- half-doped LSMO in Imm2: r2SCAN+U electrons per atom (filled shells, La 5d) 1.1, band centre from the Fermi level (filled shells, La 5d) -3.85 eV, electrons per atom (filled shells, La 4f) 0.2, band centre from the Fermi level (filled shells, La 4f) -2.91 eV, electrons per atom (filled shells, Mn 3d) 4.8, band centre from the Fermi level (filled shells, Mn 3d) -4.48 eV